Calculations on polar orthorhombic (Pca21) ZrO2 with Se on 1.56% of the anion sites (stress-free, Zr32O63Se cell, single domain, axis 1 the long one and 3 along the polarization as counted from fluorite) with r²SCAN (remark: not checked against measurements) yield a d33 piezoelectric coefficient of -2.1 pm/V, a d31 piezoelectric coefficient of -4.0 pm/V, a d32 piezoelectric coefficient of -3.3 pm/V, a d15 piezoelectric coefficient of -4.1 pm/V, a d24 piezoelectric coefficient of 9.5 pm/V and an effective d33,f of a film clamped by its substrate, along c of -4.28 pm/V.
With r2SCAN+rVV10, we obtain for polar orthorhombic (Pca21) ZrO$_{2}$ with Gd on 6.25% of the cation sites and compensating vacancies on 1.56% of the O sites ((111) film at +2% biaxial strain, one quasi-random Zr30Gd2O63 cell, single domain, axis 1 the long one and 3 along the polarization as counted from fluorite) (remark: not checked against measurements; functionals disagree widely) an e33 piezoelectric coefficient of -0.73 C/m².
With CCSD(T)//ωB97X-D3(BJ), we obtain for the electron-induced breakup of a free CrO$_{2}$H$_{2}$ molecule into structurally rearranged CrO$_{2}$H⁺, a neutral hydrogen atom and 2 outgoing electrons (remark: not checked against measurements; some of this molecule's thresholds have a large triples correction; spin-contaminated) a 0 K thermochemical threshold energy of 9.95 eV.
Calculations on the reactant complex of the gas-phase reaction Hf(CH3O)(MeCp)2(CH3) + Si(OH)(NH2)3 → Hf(OSi(NH2)3)(MeCp)2(CH3) + CH3OH (singlet; second reactant: a molecular model of a silanol on nitride; surface modeled: silicon nitride) with ωB97X-D3(BJ) yield an interatomic distance R(Hf-O) for the bond cleaved during the reaction of 1.97 angstrom, a Mayer bond order of the Hf–O bond broken in the reaction of 0.88, an interatomic distance R(H-O) for the bond cleaved during the reaction of 0.98 angstrom, a Mayer bond order of the H–O bond broken in the reaction of 0.84, a d(Hf–O) for the bond formed by the reaction of 3.92 angstrom and a Mayer bond order of the new Hf–O bond made by the reaction of 0.05.
With DD-PBE0 on HSE06 geometries, we obtain for the zinc–carbon complex (Zn$_{Si}$–C$_{i}$) in diamond cubic Si (charge -1, spin 1/2, about C2v symmetry, nucleus: Si with 4 Si at 2.37 to 2.46 Å, 3.84 Å from the atom with the most spin, mean of 2 alike) (remark: a lower, rearranged state exists; the isotropic part lacks core polarization) an A$_{iso}$(²⁹Si) of 5.38 MHz and an anisotropic ²⁹Si hyperfine constant b (A∥ = a + 2b) of 0.04 MHz.
With HISS, we obtain for V_O near the a-Al$_{2}$O$_{3}$/a-InGa$_{3}$Zn$_{2}$O$_{8}$ interface (5.0 Å into the amorphous InGa3Zn2O8 from interface 1, at a site bonded to 2 Ga + 2 Zn, Fermi level at the VBM of amorphous InGa3Zn2O8, against O2 molecules) (remark: one site in one model; includes a wider rearrangement of the stack; not converged with the cell's size; a lower structure may be missing; not checked against measurements) a defect formation energy in charge state +2 of -2.72 eV.
With r2SCAN-D4//ωB97X-D3(BJ), we obtain for the gas-phase EI fragmentation RhCl2(OH) + e⁻ → [RhCl(OH)]⁺ + Cl + 2e⁻ (remark: not checked against measurements; a ground state's spin is unsure) a 0 K thermochemical threshold energy of 12.08 eV.
With r2SCAN+rVV10, we obtain for an unsupported (010) nanosheet comprising 6 cationic layers of orthorhombic Pca21-Hf$_{0.5}$Zr$_{0.5}$O$_{2}$ (polar axis c, Hf and Zr in alternate planes, with 2 × (O added as a peroxide) on each face per 27 Å² cell) (remark: not checked against measurements) a mean cation–O bond length for 4-coordinate O at the surface of 2.18 angstrom, a mean Bader charge of 4-coordinate oxygen at the surface of -1.34 e, a mean bond length of peroxide O bound to 1 cation (at the surface) of 1.97 Å, a mean Bader charge of peroxide O bound to 1 cation (at the surface) of -0.59 e, a mean bond length of peroxide O bound to 2 cations (at the surface) of 2.14 Å and a mean Bader charge of peroxide O bound to 2 cations (at the surface) of -0.65 e.
With HSE06 on r2SCAN geometries, we obtain for an O atom (bonded to 2 In and 2 Zn; 2.75 Å from the defect) at an O vacancy holding one H (charge -1; as H on metal; the missing O was bonded to 4 Zn; nearest metals Zn at 1.3 Å, Zn at 1.7 Å, Zn at 1.7 Å, Zn at 2.8 Å and In at 3.3 Å) in amorphous In-Zn oxide (In:Zn = 1:3) (remark: such values missed their lab check; a learned potential made the glass; it may ionize in a larger cell; metals trap two of the electrons, and in HSE06 such forms are almost never as stable as charge +1; includes a lasting rearrangement of the glass) a ¹⁷O quadrupole coupling C_Q (eQV_zz/h) of -1.95 MHz.
With CCSD(T)//ωB97X-D3(BJ), we obtain for the dissociative attachment of a free electron to MoCl$_{3}$I (gas phase, products MoCl$_{2}$I⁻ and Cl) (remark: not checked against measurements; some of this molecule's thresholds have a large triples correction) a 0 K thermochemical threshold energy of 0.74 eV.
Calculations on H2O adsorbed on fluorinated hexagonal La2O3(0001), with 15.0 F per nm² (coverage 0.83 per nm², intact) with RPBE-D3//r2SCAN+rVV10 (remark: not checked against measurements; one of several forms of this termination; the surface is metastable, as it has a lower form; a bond of the surface opens) yield an adsorption energy E$_{ads}$ (negative = exothermic) of -0.63 eV.
Calculations on the gas-phase reaction SiMe3(NEt2) + HF → SiMe2F(NEt2) + CH4 with ωB97M-V//PBE0-D3(BJ) (remark: not checked against measurements; the barrier from the reactants' complex may be much higher) yield a ΔH‡ (298 K), one step, relative to separated reactants of 127.2 kJ/mol, an apparent Gibbs free energy barrier of the single step at 298 K and 1 bar, relative to infinitely separated reactants of 175 kJ/mol, an apparent Gibbs free energy barrier of the single step at 500 K and 1 bar, relative to infinitely separated reactants of 208 kJ/mol and an apparent Gibbs free energy barrier of the single step at 700 K and 1 bar, relative to infinitely separated reactants of 240 kJ/mol.
Calculations on an NbOI2-type monolayer of NbOCl2 (at +2% strain along the metal-oxygen chain axis with the other axis held, relaxed from a polar start) with r2SCAN+rVV10 (remark: not checked against measurements) yield a minimum bond length d(Nb–O) for Nb in 6-fold coordination of 1.79 angstrom, a longest Nb–O bond distance at the 6-coordinate Nb site of 2.15 angstrom, a minimum bond length d(Nb–Cl) for Nb in 6-fold coordination of 2.44 angstrom and a longest Nb–Cl bond distance at the 6-coordinate Nb site of 2.52 angstrom.
With LAK on r2SCAN geometries, we obtain for an In atom (bonded to 5 O; 2.61 Å from the defect) at an O vacancy holding two H (charge +2; as one H on metal and a hydroxyl; the missing O was bonded to 3 In and 1 Ga; nearest metals Ga at 1.7 Å, In at 2.3 Å, In at 2.6 Å, In at 2.9 Å and In at 3.3 Å) in In-Ga-Zn oxide (amorphous, 3:1:1 metal atomic ratio) (remark: such values missed their lab check, which had only other elements; a learned potential made the glass) a ¹¹⁵In NMR quadrupolar coupling parameter C_Q of -288 MHz.
Calculations on the nearest metal to an H on metal at an O vacancy holding two H (charge 0) in amorphous InGaZnO4 with LAK on r2SCAN geometries (remark: such values missed their lab check, which had only other elements; a learned potential made the glass; some sites include a lasting rearrangement of the glass) yield a site-averaged magnitude of C_Q for ¹¹⁵In (8 sites with In in that position) of 339 MHz, a lowest absolute value of C_Q(¹¹⁵In) across 8 sites occupied by indium of 151 MHz, a ¹¹⁵In C_Q magnitude (max. of 8 In sites) of 561 MHz and a 1σ scatter of absolute ¹¹⁵In C_Q values over 8 sites occupied by In of 131 MHz.
Calculations on B2 ScRh (Pm-3m) (r2SCAN structure) with r2SCAN + Boltzmann transport with a constant mean free path (remark: not checked against measurements) yield a relative resistivity change in a transverse magnetic field (orbital effect, averaged over three axes, B times mean free path of 100 T nm) of 3.0 %, a relative resistivity change in a transverse magnetic field (orbital effect, averaged over three axes, B times mean free path of 1000 T nm) of 64 %, a longitudinal orbital MR ratio [ρ(B) − ρ(0)]/ρ(0) at Bℓ = 100 T nm, three-axis mean of 0.29 % and a longitudinal orbital MR ratio [ρ(B) − ρ(0)]/ρ(0) at Bℓ = 1000 T nm, three-axis mean of 2.8 %.
Calculations on a two-atom system of uncharged P and Ba in free space (lowest electronic state found, the interaction energy over the bare nuclei's repulsion) with scalar-relativistic r2SCAN (remark: not checked against measurements) yield an interatomic screening function at 2 Å separation of 5.8e-05, an interatomic screening function at 2.2 Å separation of -0.000293 and an interatomic screening function at 2.4 Å separation of -0.000465.
With scalar-relativistic r2SCAN, we obtain for a two-atom system of uncharged K and Xe in free space (lowest electronic state found, spin-unrestricted) a ⟨S²⟩ at 2 Å of 0.75, a ⟨S²⟩ at 2.2 Å of 0.75, a ⟨S²⟩ at 2.4 Å of 0.75, a ⟨S²⟩ at 2.6 Å of 0.75, a ⟨S²⟩ at 2.8 Å of 0.75 and a ⟨S²⟩ at 3 Å of 0.75.
With scalar-relativistic ωB97M-V, we obtain for a two-atom system of uncharged Zn and Hg in free space (lowest electronic state found, head-on collision, by centre-of-mass energy) (remark: not checked against measurements) a distance of closest approach at 1 eV of 2.281 angstrom, a distance of closest approach at 3 eV of 2.002 angstrom, a distance of closest approach at 10 eV of 1.703 angstrom, a distance of closest approach at 30 eV of 1.438 angstrom, a distance of closest approach at 100 eV of 1.158 angstrom and a distance of closest approach at 300 eV of 0.909 angstrom.
Calculations on the reaction BuSH → SBu* + H* (by S-H scission, opening one of the surface's Si-O bonds; BuSH = butanethiol) on methylated amorphous SiO2 (a model of SiOCH), with 2.8 Si-CH3 and 1.4 OH per nm² (1.45 nm² cell) with r2SCAN+rVV10 (remark: one patch of a glass that a learned potential made; the slab may have a lower form) yield a transition-state Bader charge of the reacting Si atom of 3.26 e, a transition-state Bader charge of the reacting O atom of -1.56 e, a transition-state Bader charge of the reacting S atom of -0.54 e and a transition-state Bader charge of the reacting H atom of 0.45 e.
Calculations on a Ga atom (bonded to 4 O; 2.50 Å from the defect) at interstitial H (charge +1; as a hydroxyl; nearest metals Ga at 2.3 Å, Zn at 2.4 Å, Ga at 2.5 Å, Zn at 2.7 Å and Ga at 2.9 Å) in amorphous In-Ga-Zn oxide (In:Ga:Zn = 1:2:1) with r²SCAN (remark: not checked against measurements; a learned potential made the glass; without the cell's charged background, about 0.2 eV higher per unit of positive charge; with the core hole its sign may differ) yield an initial-state ΔBE(Ga 1s) vs. the Ga mean in the defect-free film of 0.24 eV and an initial-state Ga 1s core-level shift (CLS) from the same atom's binding energy in the pristine structure of 0.00 eV.
With HSE, we obtain for molybdenum-site platinum (Pt$_{Mo}$) in molybdenite (MoS$_{2}$) (P6$_{3}$/mmc, no. 194) a nearest-neighbour Pt–S distance, charge state 0 of 2.30 angstrom, a Pt off-site displacement, q = 0 of 0.57 angstrom, a nearest-neighbour Pt–S distance, charge state -1 of 2.30 angstrom, a Pt off-site displacement, q = -1 of 0.62 angstrom, a nearest-neighbour Pt–S distance, charge state -2 of 2.30 angstrom and a Pt off-site displacement, q = -2 of 0.66 angstrom.
With PBEsol on HSE06 geometries, we obtain for the fluorine–vacancy complex (F$_{O}$–Va$_{O}$) in baddeleyite (ZrO$_{2}$) (charge 0, spin 1/2, on the O site with 4 Zr at a mean 2.21 Å and the O site with 3 Zr at a mean 2.09 Å, about C1 symmetry, nucleus: Zr with 6 O at 2.04 to 2.31 Å, 3.33 Å from the atom with the most spin) (remark: hardly checked against measurements for such a metal; much of the isotropic part may be the PAW potential's error; the isotropic part is numerically unsure by about 3 MHz; the orbital term is left out, and may be large; the isotropic part lacks core polarization) a ⁹¹Zr Fermi contact term A$_{iso}$ of 4.14 MHz.
With GGA-PBEsol, we obtain for Fe lattice sites left vacant at random in FeSi$_{2}$ (P4/mmm, no. 123) (6.2 per 100 lattice sites, or 19% of the Fe sites) a mass per unit volume of 4.70 g/cm3 and a volumetric strain with respect to the ideal crystal with an equal number of sites (error bar of at least 0.5 percentage points) of -2.0 %.
Calculations on gaseous Ge(hmds)⁻ (triplet, anion of: (bis(trimethylsilyl)amido)germanium) with PBE0-D3(BJ)//ωB97X-D3(BJ) (remark: the singlet is spin-contaminated, so the true gap is probably about twice this) yield a relative electronic energy of the singlet (triplet = 0) of 0.21 eV.
With rev-vdW-DF2//r2SCAN+rVV10, we obtain for the reaction [C6H5S]* + HfCl4 → Cl* + [C6H5S]HfCl3 at a full inhibitor layer of benzenethiol (bound by PhSH → C6H5S* + ½ H2; 5.4 per nm²), less one molecule per cell, on bare Cu(111) (1.48 nm² cell) (remark: not checked against measurements) a reaction energy from the separated reactants to the separated products of 0.90 eV.
With HSE06 on r2SCAN geometries, we obtain for an H atom (neighbours Ga at 1.61 Å (which has 3 O), In at 2.06 Å (5 O); nearest O at 2.55 and 2.69 Å) at an O vacancy holding one H (charge +1; as H on metal; the missing O was bonded to 1 In and 2 Ga; nearest metals Ga at 1.8 Å, Ga at 2.2 Å, In at 2.3 Å, In at 3.2 Å and Ga at 3.2 Å) in amorphous In-Ga mixed oxide with a molar In-to-Ga ratio of 3:1 (remark: such values missed their lab check, which had only other elements; a learned potential made the glass) a NQCC C_Q for ²H of 0.066 MHz and an electric field gradient asymmetry parameter of 0.35.
With r2SCAN+rVV10, we obtain for a single Mo adatom on Mo(110), with half a layer of O in threefold hollows (2×1) (remark: this method missed its lab check on metal adatoms; one such structure, met by chance) an E$_{ads}$ (free-atom reference) after it has entered or rearranged the surface of -3.801 eV.
With HSE, we obtain for a regular Hf-O bond near the interface of HfO2 on Si(001) (1.7 Å into the amorphous HfO2 from interface 1, the upper (001) face of Si against HfO2, total charge 0, reaction: among the atoms of Hf-O + H2, a step that breaks Si-O and H-H and forms Si-H, O-Hf and O-H) (remark: one path at one site in one model; an end point may not be fully relaxed; the path dips below its start; not checked against measurements) an E$_{FS}$ − E$_{IS}$ of 1.24 eV.
Calculations on the band of the skeletal bend at N bonded to two C and Hf (mixed with the skeletal bend at Hf bonded to Ge and three N; N-C stretch of CH3 bonded to N; the highest in wavenumber of 3 such; one mode per cell) at the reacting site after the step Ge-H* + Hf(NEtMe)4 → Ge-Hf(NEtMe)3* + HNEtMe on Ge(100)-(2×1), with one H on each dimer atom (1.3 nm² cell) with r2SCAN+rVV10 (remark: the product may have lower forms) yield a share of the assigned vibration in the band of 16 %.
Calculations on the reaction [C6H6N]* + MoCl5 → Cl* + [C6H6N]MoCl4 at a full inhibitor layer of aniline (bound by aniline + OH* → C6H6N* + H2O; 3.9 per nm²), less one molecule per cell, on amorphous Ta2O5 with 4.7 OH per nm² (1.27 nm² cell, gas at 10 Pa) with transition-state theory on r2SCAN+rVV10 (remark: not checked against measurements; an unconfirmed saddle; in the adsorbed product the ligand only bridges to the surface; one patch of a glass that a learned potential made; the slab has a lower form; with estimated vibrations) yield a log10 of the reverse rate constant in s⁻¹ at 400 °C of 12.3.
Calculations on a C atom (in C9H10O3Ru; bonded to 3 C, and to Ru of the surface) of reacted tricarbonyl(2,3-dimethylbutadiene)ruthenium (split into C8H10O2Ru (on Ru) and CO (on Ru)) on bare Ru(0001) (coverage 0.99 per nm²) with r2SCAN on r2SCAN+rVV10 geometries (remark: other products may be lower) yield a net Bader charge of the carbon atom in the ground state of -0.07 e, a Bader charge of C with the core hole (hole charge included) of -1.08 e and an extra electrons in the adsorbate's Bader volumes with the core hole relative to the ground state (overestimate of charge transfer) of 0.92.